Task: estimate the MACE-MPA-0 (machine-learned potential) result for Al$_{2}$BNP$_{2}$ (Cm).
Answer: frequency of the lowest Γ-point optical mode (negative values denote imaginary frequencies) 171.8 cm-1

Q: What does PBEsol give for Ba$_{2}$WO$_{5}$ (Pnma) (uniaxial [001] strain of +1%) (remark: without LO-TO splitting)?
A: The highest phonon wavenumber at q = 0 (without LO–TO splitting) is 828 cm-1.

Q: What does r2SCAN give for Ag2Cu3Al2 (C2/m) (-3% uniaxial strain along [001])?
A: The computed band gap is 0.00 eV.

Task: estimate the r2SCAN result for BeZnGe2N4 (I-4) (at 1.5 GPa) (remark: without LO-TO splitting).
Answer: highest phonon wavenumber at q = 0 (without LO–TO splitting) 771 cm-1

Q: What does PBEsol give for Ni$_{4}$Au (C2/m) (remark: doubtful: it relaxed to a cell whose proportions differ from the given one's by over 8%; without LO-TO splitting)?
A: The highest phonon wavenumber at q = 0 (without LO–TO splitting) is 293 cm-1.

Task: estimate the PBEsol result for CdZn3Se3Te (P3m1).
Answer: volume 25.0 Å3/atom

Q: What does r2SCAN give for NbMo$_{4}$ (R$\bar{3}$m)?
A: The volume is 16.0 Å3/atom.

Task: estimate the PBEsol result for GaAl$_{3}$N$_{2}$P$_{2}$ (Pm).
Answer: frequency of the lowest Γ-point optical mode (negative values denote imaginary frequencies) 112.9 cm-1

Task: estimate the LDA result for Ti3IrGa5 (P-62m).
Answer: volume 15.0 Å3/atom

Q: What does PBEsol give for ZrTaV$_{2}$Ge$_{2}$ (P4mm)?
A: The computed band gap is 0.00 eV.

Task: estimate the PBEsol result for Ba$_{4}$SbI$_{4}$Cl (Immm).
Answer: formation energy from the elements -1.87 eV per atom

Task: estimate the r2SCAN result for InAlAsSb (Pmm2).
Answer: unit-cell parameter a 4.318 Å, cell parameter along the b axis 4.339 Å, length of lattice vector c 12.22 Å, ρ 4.910 g/cm3, ⟨d$_{NN}$⟩ 2.619 Å and shortest As–neighbor distance in the first coordination shell 2.512 Å